r2SCAN + T-matrix and Boltzmann transport gives Ti on C's site in 3C-SiC in F-43m (charge +1, 1 unpaired electron, Ti relaxed off the site, like an interstitial beside a vacancy, no free-carrier scattering) (remark: this method missed its lab check on dopants that give free carriers; the defect's scattering is probably a little low; leaves out scattering by the defect's spin or reorientation; may not be converged in the phonon mesh) a defect concentration for a 10% reduction in lattice thermal conductivity at 300 K of 2.2e+18 per cm³ and a defect concentration for a 50% reduction in lattice thermal conductivity at 300 K of 4.1e+19 per cm³. HSE06 on r2SCAN geometries predicts that an In atom (bonded to 5 O; 3.31 Å from the defect) at an O vacancy holding one H (charge -1; as H on metal; the missing O was bonded to 2 Ga and 1 Zn; nearest metals Ga at 1.6 Å, Zn at 1.7 Å, Ga at 1.9 Å, Ga at 2.9 Å and Zn at 3.4 Å) in amorphous 1:3:2 indium-gallium-zinc oxide (remark: such values missed their lab check, which had only other elements; a learned potential made the glass; it may ionize in a larger cell; metals trap two of the electrons, and in HSE06 such forms are almost never as stable as charge +1) has a ¹¹⁵In C_Q of -323 MHz. RPBE//rev-vdW-DF2 gives the reaction Ni(iPr-dad)2* → Ni(iPr-dad)* + iPr-dad* on Ni/Si-terminated NiSi(111) precovered with 1.3 N(CH3)2 per nm² (1.54 nm² cell, iPr-dad: 1,4-diisopropyl-1,4-diazabutadiene) (remark: the barrier may be too high, as the path starts above the reactants' lowest state; the clean surface's value is doubtful; DFT didn't follow the whole path) a transition-state energy relative to that on the clean surface, both referenced to the gas phase of 1.04 eV. r2SCAN on HSE06 geometries gives a sulfur–calcium defect pair (S_O–Ca_Hf) in monoclinic HfO₂ (charge +1, spin 1/2, on the O site with 3 Hf at a mean 2.08 Å, about C1 symmetry, nucleus: O with 3 Hf at 2.07 to 2.27 Å and 1 Ca at 2.33 Å, 3.27 Å from the atom with the most spin) (remark: this charge is never the stable one) a ¹⁷O quadrupole coupling constant of 1.70 MHz and a ∫(ρ↑ − ρ↓) dV over the atom's Voronoi cell of 0.018 electrons. rev-vdW-DF2 on r2SCAN+rVV10 geometries gives the reaction Si-H + HBr → Si-Br + H2 of one molecule with one Si-H bond in hydrogenated amorphous silicon carbide (SiC:H) with 42% H (modelled as Si40C44H60) (at one 1.48 Å bond picked as typical, with the attacked Si bonded to 1 H and 3 C, and the leaving H to 1 Si) (remark: not checked against measurements; the glass is a bond-switching model) a relative energy ΔE of the reactant complex (free gas + empty glass = 0) of 0.60 eV. r2SCAN meta-GGA gives interstitial nickel diffusion in MoP in P-6m2, #187 a q_Bader(Ni) at the transition state of -0.09 e, a magnetic moment of Ni at the transition state of 0 μ_B, a relaxation volume at the saddle point of 13.7 Å^3, a d_min(Ni-Mo) at the TS of 2.20 Å and a d_min(Ni-P) at the TS of 2.42 Å. DD-r2SCAN predicts that a vacancy–titanium defect pair (Va_Ga–Ti_Ga) in beta-Ga₂O₃ in C2/m, #12 (charge-state-specific ground-state geometry) (remark: the supercell may bias an open shell's anisotropy; not checked against measurements) has a lowest eigenvalue of the elastic dipole tensor in charge state 0 (positive for lattice expansion) of -11.6 eV, an intermediate eigenvalue of the elastic dipole tensor in charge state 0 (positive for lattice expansion) of -3.8 eV and a P1 in the 0 charge state (elastic dipole principal values ordered P1 ≥ P2 ≥ P3, positive for dilatation of the crystal) of 4.0 eV. r2SCAN+rVV10 + transition-state theory with a kT/h prefactor gives an O vacancy near the interface of SiO2 on the polar faces of GaN (1.1 Å into the amorphous SiO2 from interface 2, the N face, (000-1), of GaN against SiO2, total charge 0, reaction: Si-Si + H2 → Si-H + H-Si) (remark: one path at one site in one model; not checked against measurements) a log10 of the ZPE-corrected forward rate constant in s⁻¹ at 125 °C of -18.7, a log10 of the ZPE-corrected forward rate constant in s⁻¹ at 400 °C of -5.6, a zero-point-corrected log10 of the reverse reaction rate in s⁻¹ at 125 °C of -8.0 and a zero-point-corrected log10 of the reverse reaction rate in s⁻¹ at 400 °C of 0.8. r2SCAN+rVV10 predicts that HBr adsorbed on the unterminated zinc blende ZnS(110) surface (adsorbed as the whole molecule, 0.82 per square nanometre) (remark: at best metastable, as a reacted form is lower in r2SCAN+rVV10) has a shortest Br(adsorbate)-Zn(surface) bond length of 2.79 Å and a largest Br-H bond length change upon adsorption of 0.008 Å. HSE06 hybrid DFT predicts that a lithium–gallium defect pair (Li_Mg–Ga_Mg) in MgO (charge-state-specific ground-state geometry) (remark: not checked against measurements) has a change in defect formation energy at -1.5% volumetric strain under hydrostatic deformation, charge state 0 of -33 meV, a change in defect formation energy at +1.5% volumetric strain under hydrostatic deformation, charge state 0 of 30 meV, a strain-induced change in formation energy of the defect in charge state 0, most favourable orientation, (001) biaxial strain of -2% of -91 meV, a strain-induced change in formation energy of the defect in charge state 0, most favourable orientation, (001) biaxial strain of +2% of 31 meV, a change in defect formation energy at -1% strain under uniaxial stress along [110] for charge state 0, most favorable orientation of -22 meV and a change in defect formation energy at +1% strain under uniaxial stress along [110] for charge state 0, most favorable orientation of 10 meV. ωB97X-D3(BJ) predicts that the gas-phase protolysis WHCp2Cl + HCl → WCp2Cl2 + H2 has a first reactant's reacting W–H bond length of 1.69 Å, a Mayer bond order of the first reactant's reacting tungsten–hydrogen bond of 0.88, a Hirshfeld partial charge on the W atom of the first reactant of 0.27 e, a d(H–Cl) of the reacting bond in the second reactant of 1.28 Å and a H-Cl Mayer BO (reacting bond, reactant 2) of 0.99. r2SCAN meta-GGA predicts that InP (F-43m) with Sc on 1.56% of the In sites (3.1×10²⁰ cm⁻³) (periodic array of neutral dopants, at the undoped r2SCAN+rVV10 lattice, site symmetry -43m) (remark: not checked against measurements) has a mean Sc nearest-neighbour bond length of 2.550 Å, a displacement of the Sc atom from its ideal lattice site of 0.00 Å and an average nearest-neighbor distance of the replaced atom in the undoped crystal of 2.549 Å. HSE06 ΔSCF on r2SCAN+rVV10 geometries gives an N atom (in C4H13N2Si; bonded to 2 C and Si; accepting an H bond from N; one of 2 alike) of the adsorbed product of the step N-H* + SiH(NMe2)3 → N-SiH(NMe2)2* + HNMe2 on AlN(10-10), with one NH2 on each top Al and one H on each top N (coverage 1.08 per nm²) (remark: its lab check passed, but had no case like this; the product may have lower forms) a N 1s binding energy (referenced to the vacuum level of the adsorbate-free surface, calibrated to one measured line) of 402.68 eV and a XPS chemical shift of N 1s from the substrate component of 1.74 eV. HISS gives Si_In defect near the interface between amorphous HfO₂ and the amorphous In₃GaZn₂O₈ beneath it (a-In₃GaZn₂O₈ side, 0.4 Å from interface 2, site with 6 O nearest neighbors) (remark: one site in one model; shallow levels aren't counted; includes a wider rearrangement of the stack) a Fermi-level-independent charge state in the band gap of amorphous In₃GaZn₂O₈ of 1 e. rev-vdW-DF2 predicts that the reaction SiHCl* → SiCl* + H* on Si/Ti-terminated C54-TiSi2(131) (axes a < b < c) (remark: not checked against measurements) has a ΔE_rxn (species adsorbed separately) of 0.33 eV. r2SCAN meta-GGA predicts that a nitrogen–nitrogen defect pair (N_O–N_O) in HfZrO₄ in Pc, #7 (chemically ordered alloy, most stable configuration at every charge state) (remark: the supercell may bias an open shell's anisotropy; not checked against measurements) has a lowest of the three principal elastic dipole components, charge +1, Fermi level pinned to the VBM (positive = lattice dilation) of 1.9 eV, a middle eigenvalue of the elastic dipole tensor, charge state +1, EF at the valence band maximum (positive for lattice expansion) of 7.7 eV and a largest eigenvalue of the defect force-dipole tensor at charge +1, with the Fermi level at the valence band edge (positive when the defect expands the lattice) of 14.3 eV. ωB97M-V//ωB97X-D3(BJ) predicts that the gas-phase insertion RhCl3 + SiHCl → Rh(SiHCl2)Cl2 has an Eckart transmission coefficient for the highest-energy transition state at 100 °C of 1, an Eckart transmission coefficient for the highest-energy transition state at 200 °C of 1, an Eckart transmission coefficient for the highest-energy transition state at 300 °C of 1 and an Eckart transmission coefficient for the highest-energy transition state at 400 °C of 1. collision-limit rate theory on r2SCAN-D4//ωB97X-D3(BJ) gives the gas-phase ligand exchange Ni(tmeda)Cl2 + SiH3N(CH3)2 → Ni(N(CH3)2)(tmeda)Cl + SiH3Cl (tmeda: tetramethylethylenediamine) (remark: not checked against measurements; no saddle was found, and the real rate may be far lower) an upper-bound log₁₀[k∞(100 °C)/(cm³ molec⁻¹ s⁻¹)] of -23.8, an upper-bound log₁₀[k∞(200 °C)/(cm³ molec⁻¹ s⁻¹)] of -20.9, an upper-bound log₁₀[k∞(300 °C)/(cm³ molec⁻¹ s⁻¹)] of -19.0 and an upper-bound log₁₀[k∞(400 °C)/(cm³ molec⁻¹ s⁻¹)] of -17.7. DFT (PBEsol) predicts that In/W(211) (single adatom) (remark: the same calculation in r2SCAN+rVV10 missed its lab check on barriers) has a lowest hopping diffusion barrier of 0.265 eV and an adatom migration barrier for hopping in the second most favorable direction of 1.237 eV. HSE06 hybrid DFT gives a Si atom (bonded to 2 O at 1.60 to 1.90 Å, 1 C at 1.90 Å and 1 Si at 2.44 Å; 1.6 Å from the defect's centre; 0.6 Å into the amorphous SiO2 from the interface) at an O vacancy with added H (charge +1; 0.7 Å into the amorphous SiO2 from the interface) in a stack of SiO₂ on (11-20)-oriented SiC (4H polytype) (remark: one small model of the interface; the passivant doesn't stay bonded at the defect) a ground-state IAO charge of Si of 1.16 e. r2SCAN+rVV10 gives a free-standing (111) film of 6 cation layers cut from polar orthorhombic (Pca21) HfO2 (polar axis c, with 1 × (OH⁻ added on the positive face and H⁺ added on the negative face), doped with 1 Ti for Hf per 45 Å² cell, dopants in the outermost cation layer at the polarization's negative face) (remark: not checked against measurements) a layer-resolved mean bond-vector change on doping, cation layer 1 from the positive polar surface of 0.00 Å, a layer-resolved mean bond-vector change on doping, cation layer 2 from the positive polar surface of 0.00 Å, a layer-resolved mean bond-vector change on doping, cation layer 3 from the positive polar surface of 0.00 Å, a layer-resolved mean bond-vector change on doping, cation layer 4 from the positive polar surface of 0.01 Å, a layer-resolved mean bond-vector change on doping, cation layer 5 from the positive polar surface of 0.02 Å and a layer-resolved mean bond-vector change on doping, cation layer 6 from the positive polar surface of 0.10 Å. LAK on r2SCAN geometries gives AlSb:O (F-43m, N_O = 5.4×10²⁰ cm⁻³, 3.12% of Sb sites) (periodic array of neutral dopants, undoped r2SCAN+rVV10 lattice, site symmetry 3m, no SOC) (remark: not checked against measurements) an rms electron–defect scattering matrix element of the dopant multiplied by supercell volume Ω, for q = 1.02 Å⁻¹ at 0.02 eV from the conduction band edge of 89 eV Å³. r2SCAN meta-GGA gives an O atom (bonded to 1 In and 2 Ga; 3.54 Å from the defect) at an O vacancy holding one H (charge -1; as H on metal; the missing O was bonded to 1 In and 3 Ga; nearest metals In at 1.5 Å, Ga at 1.7 Å, Ga at 2.1 Å, Ga at 2.7 Å and Ga at 3.0 Å) in amorphous In-Ga oxide (In:Ga = 1:1) (remark: such values missed their lab check; a learned potential made the glass; metals trap two of the electrons, and in HSE06 such forms are almost never as stable as charge +1; includes a lasting rearrangement of the glass) a ¹⁷O C_Q of 4.15 MHz and an electric field gradient asymmetry parameter of 0.26. r2SCAN+rVV10//rev-vdW-DF2 gives Al(hfac) adsorbed on Al/Cu-terminated θ-CuAl2(101) (hfac: hexafluoroacetylacetonate) (remark: the same calculation in rev-vdW-DF2 missed its lab check) an E_form (ref. Al(s), H₂O(g), CH₄(g), HF(g), H₂(g)) of 7.61 eV.